DFT results

tau-MnAl
functional: DFT (PBEsol)
DOS near EF (about ±0.2 eV): 0.540 states/eV per atom
avg. Fermi velocity vF: 4.674 10⁵ m/s
degree of spin polarisation around EF: -39.11 %
maximum spin magnetic moment on a single atom: 2.295 μB
measured: MnAl (τ, P4/mmm): ordered moment = 1.94 μB (for Mn)

SnSiGe2 (R3m, no. 160), at 1 gigapascals
functional: rSCAN
DOS near EF (about ±0.2 eV): 0.021 states/eV per atom